Computed values

Q: What does r2SCAN meta-GGA give for an O atom (bonded to 3 Ga; 2.77 Å from the defect) at interstitial H (charge -1; as H on metal; nearest metals Ga at 1.6 Å, Ga at 2.0 Å, Ga at 3.1 Å, Ga at 3.6 Å and Ga at 3.6 Å) in amorphous-phase Ga₂O₃ (remark: not checked against measurements; a learned potential made the glass; usually not the lowest form at this charge; without the cell's charged background, about 0.2 eV higher per unit of positive charge; with the core hole its sign may differ)?
A: The initial-state chemical shift of the O 1s binding energy from its mean in the defect-free film is 0.14 eV and the initial-state O 1s core-level shift (CLS) from the same atom's binding energy in the pristine structure is -0.39 eV.

Q: What does ωB97M-V/C-PCM//B3LYP-D4 give for Si-H bond scission in SiH₂(NH₂)-H by HF₂⁻ in aqueous solution, as a model of hydrogen-rich nitride or polysilazane (with 3 extra explicit water molecules and 1 M etchant, via an associative route other than the lowest route identified) (remark: this method missed its lab check)?
A: The ΔG‡(25 °C, largest rise from reactants or any earlier minimum) is 68.3 kJ/mol.

Task: estimate the r²SCAN + one-dimensional multiphonon theory with HSE06 coupling result for a Se dopant on an O site in baddeleyite (ZrO₂) (O site in a shell of 3 Zr, mean radius 2.09 Å, charge states +8 and +7 with net moments of 0 μB and 1 μB respectively) (remark: it has rearranged away from the named sites; one charge is never the lowest (negative U); an unsure charge correction; other routes probably dominate; depends on where the coupling is taken; such values missed their lab check badly, and real capture can be far faster).
Answer: direct non-radiative multiphonon capture cross-section for electrons at room temperature, defect initially in charge state +8 2.1e-22 cm²

Task: estimate the PBEsol ΔSCF on HSE06 geometries result for a Si atom (bonded to 1 O at 1.59 Å and 3 Si at 2.35 to 2.36 Å; bonded to the added O; 0.9 Å into the Si from the interface) at a Si dangling bond (backed by three Si, a model of the Pb1 centre) with added O (charge -1; 0.2 Å into the Si from the interface) in a stack of Si(001)–Si₄O₅N₂ interface (remark: atoms' shifts narrowly missed their lab check; one small model of the interface; the frozen core made Si's shifts 12% too large in test molecules).
Answer: Si 2p core-level binding-energy shift ΔEB from the average peak position inside the pristine silicon 0.00 eV, ΔE_init(Si 2p) relative to the mean binding energy inside the defect-free Si -0.48 eV and core-hole relaxation contribution to the Si 2p photoelectron binding-energy shift, with zero at the mean line inside the defect-free silicon 0.48 eV

Q: What does rev-vdW-DF2 give for one niobium atom incorporated on the nickel sublattice of NiAl at 1.4 Å below the aluminum-terminated (100) face (remark: this method missed its lab check on pure metals; metastable, as a structure with a displaced host atom lies lower)?
A: The solute segregation energy (zero at the corresponding site 4.3 Å deep, negative where this site is more stable) is -0.99 eV.

Q: What does r2SCAN meta-GGA give for Os dissolved in MoN (space group #62) (Δμi ≤ 0 and vacancy E_f ≥ 0 as the only bounds on the rich limits, no limits from other compounds) (remark: this method missed its lab check; the perfect host can distort, which makes this less sure; this route is in doubt)?
A: The equilibrium activation energy for diffusion by the Mo vacancy mechanism, relative to its most stable site (Mo-rich limit) is 3.52 eV and the equilibrium activation energy Q for diffusion via Mo vacancies in the N-rich limit, measured from its lowest-energy site is 2.50 eV.

Task: estimate the DD-RSH-CAM result for a Ca dopant on a Ga site in Ga₃AlP₄ (space group #215) (ordered alloy) (remark: this method missed its lab check).
Answer: most positive stable charge state 0.00 e and lowest stable charge state q -1 e

Task: estimate the ωB97M-V//ωB97X-D3(BJ) result for an intermediate of the gas-phase silylation Hf(N(CH3)2)4 + SiHCl3 → Hf(N(CH3)2)3(SiCl3) + HN(CH3)2 (singlet, whose only reacting bonds are the old Hf-N and the new H-N, off the path) (remark: not checked against measurements).
Answer: enthalpy minus the summed enthalpies of the isolated reactants, all at 298 K -45.5 kJ/mol

Task: estimate the binary-encounter-Bethe (BEB) theory on G0W0 levels//ωB97X-D3(BJ) result for gaseous Ta(OMe)3 (name: trimethoxotantalum) (remark: not checked against measurements).
Answer: σ_ion (total, electron impact, 8 eV) 1.41 Å², σ_ion (total, electron impact, 10 eV) 2.38 Å², σ_ion (total, electron impact, 12 eV) 3.45 Å², σ_ion (total, electron impact, 15 eV) 5.58 Å², σ_ion (total, electron impact, 20 eV) 9.69 Å² and σ_ion (total, electron impact, 30 eV) 15.5 Å²

Q: What does r²SCAN+rVV10 give for an SnS-type monolayer of GeTe (uniform polarization reversal at fixed lattice, s is the path length over all atoms) (remark: not checked against measurements; the gap closes, so it's sensitive to the k-mesh)?
A: The energy at s = 0.08 Å relative to the initial state is 9.8 meV per 4-atom cell, the energy at s = 0.17 Å relative to the initial state is 36.7 meV per 4-atom cell, the energy at s = 0.25 Å relative to the initial state is 62.8 meV per 4-atom cell, the energy at s = 0.34 Å relative to the initial state is 80.4 meV per 4-atom cell and the energy at s = 0.45 Å relative to the initial state is 85.5 meV per 4-atom cell.

Task: estimate the ωB97M-V//r²SCAN+rVV10 result for the ligand transfer F* + HI → I* + HF, which hands I to a top Sc atom (originally bonded to 5 F) on five-coordinate site of ScF₃(100) (1.62 nm² surface cell) (remark: not checked against measurements).
Answer: ΔE_min of the bound states found relative to the separated reactants -1.39 eV and reaction energy from the most strongly bound state found to the separated products 1.35 eV

Q: What does HSE06 on r²SCAN geometries give for Zn₂SnO₄ (P₄₁₂₂) doped to 3.1×10²¹ cm⁻³ with Ta on the Sn sublattice (25% of sites) (neutral dopants arranged periodically, fixed undoped r2SCAN cell, without spin-orbit interaction) (remark: not checked against measurements)?
A: The center of the conduction-band Ta d level relative to the valence band edge is 5.72 eV, the lowest energy of the tantalum d level in the conduction band, referenced to the top of the valence band is 5.24 eV, the top of the Ta-derived d level resonant in the conduction band, referenced to Ev is 6.09 eV, the occupancy of the Ta d level in the conduction band is 0.0 % and the projection of the conduction-band Ta d level onto the Ta atom is 63 %.

Q: What does TASK give for N on O's site with added H near the interface of amorphous Al2O3 on amorphous InGa3Zn2O8 (2.5 Å into the amorphous InGa3Zn2O8 from interface 1) (remark: one site in one model; one charge is only metastable; the glass itself may hold the carrier; the passivant doesn't stay bonded at the defect; includes a wider rearrangement of the stack; the same calculation in HSE06 missed its lab check)?
A: The +1/0 trap level above the valence band edge of amorphous InGa₃Zn₂O₈ is -0.30 eV.

Q: What does HSE06 hybrid DFT give for Si_2O≡Si dangling bond near the Si(001)/HfO₂ interface (0.4 Å into the Si from interface 1, the upper (001) face of Si against HfO2, total charge 0, reaction: Si• + H2 → Si-H + H) (remark: one path at one site in one model; an end point may not be fully relaxed; this method missed its lab check)?
A: The reaction energy from isolated reactants to isolated products is 0.93 eV.

Task: estimate the PBEsol on HSE06 geometries result for La on Zr's site next to Ta on Hf's site in HfZrO4 (space group Pc) (polar orthorhombic phase, Hf and Zr in alternate (001) planes, charge +1, spin 1/2, about C1 symmetry, nucleus: O with 2 Zr at 2.03 to 2.18 Å and 1 Hf at 2.13 Å, 4.56 Å from the atom with the most spin) (remark: a lower, rearranged state exists).
Answer: ¹⁷O Fermi contact term -1.84 MHz, axial component of the ¹⁷O hyperfine tensor, (A∥ − A_iso)/2 -5.35 MHz, ¹⁷O NQCC 0.98 MHz and spin density integrated over the atom's Voronoi cell 0.034 electrons

Q: What does HSE06 on r²SCAN geometries give for an O atom (neighbours Ga at 1.94 Å (which has 3 O), In at 2.11 Å (5 O), In at 2.20 Å (5 O), In at 2.28 Å (6 O); 3.57 Å from the defect) at an O vacancy holding one H (charge 0; as H on metal; the missing O was bonded to 2 In and 1 Ga; nearest metals Ga at 1.9 Å, In at 2.3 Å, Zn at 2.7 Å, In at 2.7 Å and In at 3.6 Å) in a-InGaZnO₄ (cooling rate 270 K/ps) (remark: not checked against measurements; a learned potential made the glass; it may ionize in a larger cell; this form is never the stable one in HSE06)?
A: The oxygen-17 isotropic hyperfine coupling (HFC) is -81.6 MHz, the smallest-magnitude principal value of the ¹⁷O hyperfine tensor is -72.5 MHz, the ¹⁷O hyperfine coupling Ayy (intermediate-magnitude principal value) is -72.9 MHz and the largest-magnitude principal component of the oxygen-17 hyperfine interaction is -99.3 MHz.